Crystal; Case; Functional; Remark; Quadrupole coupling C_Q of ¹⁷O [MHz]; Field-gradient asymmetry η
a-InGaZnO₄ (cooling rate 3 K/ps); "O atom (neighbours Ga at 1.94 Å (which has 5 O), Zn at 2.01 Å (4 O), In at 2.06 Å (4 O); 2.79 Å from the defect) at an O vacancy (charge 0; the missing O was bonded to 1 Ga and 2 Zn; nearest metals Ga at 1.4 Å, Zn at 1.8 Å, Zn at 1.9 Å, Ga at 2.9 Å and Ga at 3.0 Å)"; r2SCAN; "such values missed their lab check; a learned potential made the glass; the sign means little, as η is near 1"; 4.58; 0.95